compound  symmetry  system  theory  remark  result
amorphous In-Ga-Zn oxide (In:Ga:Zn = 3:2:1)  -  In atom (bonded to 6 O; 2.55 Å from the defect) at interstitial H (charge +1; as a hydroxyl; nearest metals Ga at 2.4 Å, In at 2.6 Å, Ga at 2.7 Å, Ga at 2.7 Å and In at 3.2 Å)  r²SCAN  such values missed their lab check, which had only other elements; a learned potential made the glass; the sign means little, as η is near 1  quadrupole coupling constant C_Q of ¹¹⁵In 226 MHz; quadrupolar asymmetry parameter ηQ 0.97
CH3CH(CH3)OH(ads) → CH3C(CH3)OH(ads) + H(ads) on Ir(111) with 1.9 nm⁻² of preadsorbed hexafluoroacetylacetonate  -  1.61 nm² cell, hfac: hexafluoroacetylacetonate  optB88-vdW//rev-vdW-DF2  the same calculation in rev-vdW-DF2 missed its lab check on clean surfaces' barriers; the barrier may be too low, as DFT didn't follow the whole path  forward activation barrier from the adsorbed reactant 0.58 eV
H interstitial in low-density amorphous InGaZnO4 (4.75 g/cm³)  -  S7 (168-atom structural model)  HSE06 (relaxed in HSE06) + transition-state theory with r2SCAN prefactors  a learned potential made the glass; the activation energy is too high, to judge by measurements  activation energy Ea for diffusion of the defect with charge +1 between 100 and 400 °C 1.31 eV; log10 of the Arrhenius prefactor of the diffusivity in cm²/s for charge +1 between 100 and 400 °C -1.8
2H-MoSe2  P63/mmc  Mo-site Cd  HSE06  a charge may not be stable  zero-phonon transition energy for hole capture by the q = -2 defect 1.13 eV; lattice reorganization energy λ (h⁺ capture, initial q = -2) 0.03 eV; Eem (radiative h⁺ capture, initial charge -2) 1.10 eV; photoluminescence linewidth at 300 K for recombination of a valence-band hole with the defect in charge state -2 0.09 eV
ordered Mg0.125Zn0.875Se  F-43m  Ti at an interstitial site, ordered alloy  HSE06  a lower state may be missing; less sure for a partly filled d or f shell; the host's gap may be too narrow; this method missed its lab check  E(+1/+2) - E_VBM 1.66 eV; E_CBM - E(+1/+2) 0.84 eV
rhombohedral perovskite LaAlO3  -  Hf–vacancy complex (Hf(Al)–V(La)), minimum-energy configuration at every charge state  HSEsol  rough, as the host's stress is far from linear; not checked against measurements  shift per unit pressure of the (-1/-2) defect level measured from the valence band edge, ET − EV -2 meV/GPa; linear pressure coefficient of E_CBM − ε(-1/-2) -9 meV/GPa
the gas-phase ion-pair formation e⁻ + LaEt2(OH) → LaEt(OH)⁺ (rearranged) + C2H5⁻ + e⁻  -  -  PBE0-D3(BJ)//ωB97X-D3(BJ)  not checked against measurements  minimum energy thermochemically required for the reaction at 0 K 7.61 eV
β-Ga2O3  -  Cl–Li complex (Cl(O)–Li(Ga)), charge 0, spin 1/2, on the Ga site with 4 O at a mean 1.84 Å and the O site with 3 Ga at a mean 1.91 Å, about C1 symmetry, nucleus: O with 1 Li at 1.88 Å and 2 Ga at 1.89 to 2.00 Å, with the most spin  r2SCAN on HSE06 geometries  -  ¹⁷O quadrupole coupling constant -10.3 MHz; Voronoi spin population of the atom 0.721 electrons
HfO2  Pca21  Sc on Hf's site next to Si on Hf's site, charge 0, spin 1/2, about C1 symmetry, nucleus: O with 3 Hf at 2.01 to 2.22 Å, 2.77 Å from the atom with the most spin  DD-PBE0 on HSE06 geometries  a lower, rearranged state exists; the electron may be partly the host's own  ¹⁷O A_iso -6.47 MHz; electron–nuclear dipolar coupling constant T for ¹⁷O (A∥ = A_iso + 2T) -5.83 MHz; ¹⁷O quadrupole coupling constant 1.78 MHz; Voronoi spin population of the atom 0.032 electrons
amorphous In-Ga-Zn-O (In:Ga:Zn = 1:4:1)  -  O atom (bonded to 1 In and 2 Ga; 3.49 Å from the defect) at an O vacancy (charge 0; the missing O was bonded to 3 Ga; nearest metals Ga at 1.5 Å, Ga at 1.6 Å, Ga at 2.6 Å, Ga at 3.5 Å and Zn at 3.5 Å)  r²SCAN  not checked against measurements; a learned potential made the glass; with the core hole its sign may differ  initial-state oxygen 1s core-electron binding energy minus its mean value in the film without defects -0.20 eV; initial-state O 1s core-level binding energy shift relative to the same atom in the defect-free structure 0.22 eV
zinc-blende GaAs  F-43m  C–vacancy complex (C(As)–V(As)), charge +1, spin 1/2, about Cs symmetry, nucleus: Ga with 1 C at 1.98 Å and 2 As at 2.46 Å, 4.74 Å from the atom with the most spin  HSE06  this charge is never the stable one  Voronoi spin population of the atom 0.035 electrons; local s-channel spin population (PAW-sphere projection) 0.002 electrons; atomic p spin population ρp (PAW sphere) 0.009 electrons
amorphous Ga-Zn oxide (Ga:Zn = 2:1)  -  O atom (bonded to 2 Ga and 2 Zn; 2.54 Å from the defect) at an O vacancy holding one H (charge -1; as H on metal; the missing O was bonded to 2 Ga and 1 Zn; nearest metals Ga at 1.4 Å, Zn at 1.8 Å, Ga at 2.2 Å, Ga at 3.1 Å and Ga at 3.2 Å)  LAK on r2SCAN geometries  such values missed their lab check; a learned potential made the glass; metals trap two of the electrons  electric quadrupole coupling constant C_Q of the O-17 nucleus -3.08 MHz